Calculated properties

TiMoN2 (R-3m, #166); MACE-MPA-0 (machine-learned potential); incompressibility 278 GPa
SnBi4Te7 (P-3m1), +0.75% biaxial strain in the (0001) plane; LDA; calculated electronic band gap 0.18 eV